{"compound": "tetragonal NaZn2GaTe4", "space_group": "I-42m, No. 121", "system": "(001) surface plane", "method": "r²SCAN+rVV10", "surface energy [J/m²]": 0.43}
{"compound": "orthorhombic Ti3Sn", "space_group": "Cmcm, No. 63", "system": "wavelength: 633, thickness: 10", "method": "PBEsol, from the optical spectrum", "plasma energy of the free electrons [eV]": 2.37}
{"compound": "BaSr2(PO4)2", "space_group": "R-3m", "method": "Slack's formula on r²SCAN's elastic constants", "lattice thermal conductivity at 300 K by Slack's formula [W/(m K)]": 4.45}
{"compound": "La3CdO", "space_group": "Pm-3m", "method": "DFT (r2SCAN)", "volume [Å³ per atom]": 26.2}
{"compound": "orthorhombic Cu4SnGe", "space_group": "Cmcm, No. 63", "method": "DFT-PBEsol", "volume [Å³ per atom]": 14.2}
{"compound": "ZrReSi", "space_group": "P-62m", "method": "DFT (r2SCAN)", "density [g/cm³]": 10.56, "cohesive energy [eV/atom]": 6.80, "states at Fermi level [per eV per atom]": 0.24}
{"compound": "K2Ca4Si8O21", "space_group": "P-1", "method": "DFT (r2SCAN)", "density [g/cm³]": 2.76, "energy above competing phases [meV/atom]": -3, "cohesive energy [eV/atom]": 6.16}
{"compound": "orthorhombic LaTi2N2", "space_group": "Immm, No. 71", "method": "DFT (r2SCAN)", "volume [Å³ per atom]": 15.3}